First-principles data

Formula & Space group & Theory & DOS at the Fermi level [per eV per atom] \\
\hline
orthorhombic intermetallic YPd$_{2}$In$_{3}$ & Immm & r2SCAN meta-GGA & 0.49 \\
orthorhombic intermetallic Ta$_{6}$Mn$_{5}$Ru & Immm & r2SCAN meta-GGA & 0.22 \\
orthorhombic ordered HfGa$_{1.5}$Al$_{0.5}$ & Cmmm & r2SCAN meta-GGA & 0.29 \\
Y3CSb & P4/mbm & r2SCAN meta-GGA & 0.72 \\
tetragonal intermetallic MnFeCo$_{2}$ & P4/mmm & r2SCAN meta-GGA & 0.47 \\
tetragonal yttrium zinc telluride Y$_{5}$Zn$_{2}$Te & I4/mcm & r2SCAN meta-GGA & 0.64 \\
orthorhombic intermetallic Y$_{6}$Mg$_{5}$In & Cmmm & r2SCAN meta-GGA & 1.04 \\
orthorhombic intermetallic CrMnPt$_{2}$ & Pmmm & r2SCAN meta-GGA & 0.53 \\
tetragonal rhodium platinum indium boride Rh$_{2}$PtInB & P4/mmm & r2SCAN meta-GGA & 0.11 \\
monoclinic indium niobium telluride InNb$_{3}$Te$_{3}$ & P2$_{1}$/m & r2SCAN+rVV10 & 0.39 \\
Ti6MoZn5 & Cmmm & r2SCAN meta-GGA & 0.81 \\
tetragonal intermetallic Mg$_{5}$PdIn$_{4}$ & P4/mmm & r2SCAN meta-GGA & 0.38 \\
monoclinic NbTe2 & C2/m & r2SCAN+rVV10 & 0.36 \\
tetragonal intermetallic Ti$_{3}$Mn$_{4}$Ga & P4/mmm & r2SCAN meta-GGA & 0.90 \\
rhombohedral intermetallic SrMg$_{2}$Zn$_{2}$In$_{2}$ & R$\bar{3}$m & r2SCAN meta-GGA & 0.26 \\
monoclinic intermetallic Sc$_{6}$Pt$_{5}$Ga & P2/m & r2SCAN meta-GGA & 0.55 \\
Ru2GaAl & Fm-3m & r2SCAN meta-GGA & 0.82 \\
tetragonal intermetallic Pd$_{5}$Zn$_{2}$In & I4/mmm & r2SCAN meta-GGA & 0.28 \\
tetragonal intermetallic Sc$_{5}$CuZn$_{4}$ & P4/mmm & r2SCAN meta-GGA & 0.72 \\
Hf3MoB4 & Pm & r2SCAN meta-GGA & 0.34 \\
monoclinic calcium platinum silicide CaPt$_{3}$Si$_{2}$ & C2/m & r2SCAN meta-GGA & 0.28 \\
rhombohedral intermetallic ScMg$_{3}$Cu$_{8}$ & R3m & r2SCAN meta-GGA & 0.55 \\
tetragonal strontium manganese rhodium arsenide Sr$_{2}$MnRh$_{3}$As$_{4}$ & P$\bar{4}$m2 & r2SCAN meta-GGA & 0.54 \\
monoclinic intermetallic Ta$_{6}$NbRu$_{3}$ & P2$_{1}$/m & r2SCAN meta-GGA & 0.48 \\